{"compound": "L12 ZrIr3 (111)", "space_group": "Pm-3m, no. 221", "system": "6.9 Å slab", "method": "r²SCAN", "average DOS within approximately ±0.2 eV of the Fermi level [states/eV per atom]": 1.075}
{"compound": "RhAl3 (11-20)", "space_group": "P-6m2, no. 187", "system": "5.8 Å slab", "method": "GGA-PBEsol", "average DOS within approximately ±0.2 eV of the Fermi level [states/eV per atom]": 0.530}
{"compound": "Ta6CN5 (010)", "space_group": "Amm2, no. 38", "system": "9.1 Å slab", "method": "RPBE", "average DOS within approximately ±0.2 eV of the Fermi level [states/eV per atom]": 0.464}
{"compound": "HfZrSe2Te2", "space_group": "P2/m, no. 10", "system": "freestanding sheet, N = 2 layers", "method": "revPBE", "average DOS within approximately ±0.2 eV of the Fermi level [states/eV per atom]": 0.188}
{"compound": "BiVP2Br2", "space_group": "Pm, no. 6", "method": "PBE+D3(BJ)", "remark": "doubtful", "average DOS within approximately ±0.2 eV of the Fermi level [states/eV per atom]": 0.327, "degree of spin polarisation around EF [%]": 59.99}
{"compound": "FePtNi2 (110)", "space_group": "Pmmm, no. 47", "system": "6.3 Å slab", "method": "GGA-PBEsol", "average DOS within approximately ±0.2 eV of the Fermi level [states/eV per atom]": 1.025, "degree of spin polarisation around EF [%]": -73.03, "largest atomic spin magnetic moment [μ_B]": 2.997}
{"compound": "B2 YIr (110)", "space_group": "Pm-3m, no. 221", "system": "9.6 Å slab", "method": "GGA-PBEsol", "remark": "doubtful", "average DOS within approximately ±0.2 eV of the Fermi level [states/eV per atom]": 0.511}
{"compound": "dhcp cobalt (0001)", "system": "9.9 Å slab", "method": "GGA-PBE", "average DOS within approximately ±0.2 eV of the Fermi level [states/eV per atom]": 1.056, "degree of spin polarisation around EF [%]": -71.99, "largest atomic spin magnetic moment [μ_B]": 1.760}
{"compound": "GeSiC (11-20)", "space_group": "P3m1, no. 156", "system": "4.9 Å slab", "method": "GGA-PBEsol", "average DOS within approximately ±0.2 eV of the Fermi level [states/eV per atom]": 0.455}
{"compound": "RuCoSi2 (100)", "space_group": "P21, no. 4", "system": "9.2 Å slab", "method": "LDA", "average DOS within approximately ±0.2 eV of the Fermi level [states/eV per atom]": 0.510, "largest atomic spin magnetic moment [μ_B]": 0.001}
{"compound": "vanadium disulfide", "space_group": "P-3m1, no. 164", "method": "PBE+D3(BJ)", "average DOS within approximately ±0.2 eV of the Fermi level [states/eV per atom]": 0.687, "average Fermi velocity [10⁵ m/s]": 3.399}
{"compound": "AuCu4Al5 (010)", "space_group": "Cm, no. 8", "system": "4.1 Å slab", "method": "GGA-PBEsol", "remark": "doubtful", "average DOS within approximately ±0.2 eV of the Fermi level [states/eV per atom]": 0.446}
{"compound": "ZrSnSe2Te2", "space_group": "Pm, no. 6", "system": "freestanding sheet, 1L nanosheet", "method": "PBE+D3(BJ)", "average DOS within approximately ±0.2 eV of the Fermi level [states/eV per atom]": 0.257}
{"compound": "FeNiB", "space_group": "Fmmm, no. 69", "method": "LDA", "average DOS within approximately ±0.2 eV of the Fermi level [states/eV per atom]": 0.778, "degree of spin polarisation around EF [%]": -15.44, "largest atomic spin magnetic moment [μ_B]": 1.827}
{"compound": "Pd2GeSi (100)", "space_group": "P21, no. 4", "system": "4.9 Å slab", "method": "r²SCAN", "average DOS within approximately ±0.2 eV of the Fermi level [states/eV per atom]": 0.240}
{"compound": "L12 Fe3Pd", "space_group": "Pm-3m", "system": "(111) surface, 8.5 Å film", "method": "r²SCAN+rVV10", "average DOS within approximately ±0.2 eV of the Fermi level [states/eV per atom]": 1.030, "degree of spin polarisation around EF [%]": -74.12, "largest atomic spin magnetic moment [μ_B]": 3.077}
{"compound": "Pt2GeSi (100)", "space_group": "Pmn21, no. 31", "system": "9.1 Å slab", "method": "GGA-PBEsol", "remark": "doubtful", "average DOS within approximately ±0.2 eV of the Fermi level [states/eV per atom]": 0.401}
{"compound": "La3Pb7", "space_group": "Cmmm, no. 65", "method": "LDA", "average DOS within approximately ±0.2 eV of the Fermi level [states/eV per atom]": 0.491}
{"compound": "TaAl (010)", "space_group": "Cmmm, no. 65", "system": "19.0 Å slab", "method": "LDA", "average DOS within approximately ±0.2 eV of the Fermi level [states/eV per atom]": 0.555}
{"compound": "fluorite-type CoSi2", "space_group": "Fm-3m", "method": "GGA-PBE", "average DOS within approximately ±0.2 eV of the Fermi level [states/eV per atom]": 0.350, "average Fermi velocity [10⁵ m/s]": 7.363}
{"compound": "HfTaNbC3", "space_group": "P3m1, no. 156", "method": "GGA-PBEsol", "average DOS within approximately ±0.2 eV of the Fermi level [states/eV per atom]": 0.281, "VRH shear modulus G [GPa]": 220.7, "Young's modulus E in the Hill approximation [GPa]": 532.8, "c11 [GPa]": 583.8, "c12 [GPa]": 141.2, "c13 [GPa]": 182.6}
{"compound": "TiTa (010)", "space_group": "Cmmm, no. 65", "system": "13.7 Å slab", "method": "RPBE", "average DOS within approximately ±0.2 eV of the Fermi level [states/eV per atom]": 1.713}
{"compound": "TiVO4 (100)", "space_group": "Cmmm, no. 65", "system": "12.9 Å slab", "method": "GGA-PBEsol", "average DOS within approximately ±0.2 eV of the Fermi level [states/eV per atom]": 0.291, "degree of spin polarisation around EF [%]": 95.49, "largest atomic spin magnetic moment [μ_B]": 0.941}
{"compound": "L12 ScPt3 (111)", "system": "6.9 Å slab", "method": "GGA-PBE", "average DOS within approximately ±0.2 eV of the Fermi level [states/eV per atom]": 0.973}
{"compound": "NiCu5 (110)", "space_group": "P4/mmm, no. 123", "system": "3.6 Å slab", "method": "GGA-PBEsol", "average DOS within approximately ±0.2 eV of the Fermi level [states/eV per atom]": 0.788}
{"compound": "Hf4ZrN5 (010)", "space_group": "Immm, no. 71", "system": "6.8 Å slab", "method": "GGA-PBE", "average DOS within approximately ±0.2 eV of the Fermi level [states/eV per atom]": 0.385}
{"compound": "HfZrN2", "space_group": "P-6m2", "system": "(11-20) surface, 6.3 Å film", "method": "GGA-PBEsol", "average DOS within approximately ±0.2 eV of the Fermi level [states/eV per atom]": 0.581}
{"compound": "delta1-molybdenum mononitride", "method": "LDA", "average DOS within approximately ±0.2 eV of the Fermi level [states/eV per atom]": 0.533, "average Fermi velocity [10⁵ m/s]": 6.379}
{"compound": "InAlNSb", "space_group": "P3m1, no. 156", "method": "optB88-vdW", "average DOS within approximately ±0.2 eV of the Fermi level [states/eV per atom]": 0.225}
{"compound": "CuAl3 (010)", "space_group": "C2/m, no. 12", "system": "4.2 Å slab", "method": "GGA-PBE", "remark": "doubtful: the k-mesh, or the interpolation on it, may be too coarse", "average DOS within approximately ±0.2 eV of the Fermi level [states/eV per atom]": 0.470}
{"compound": "La3Ga (111)", "space_group": "Pm-3m, no. 221", "system": "8.6 Å slab", "method": "GGA-PBE", "average DOS within approximately ±0.2 eV of the Fermi level [states/eV per atom]": 1.286}
{"compound": "barium monosilicide (100)", "space_group": "Cmcm, no. 63", "system": "7.4 Å slab", "method": "optB88-vdW", "average DOS within approximately ±0.2 eV of the Fermi level [states/eV per atom]": 0.745}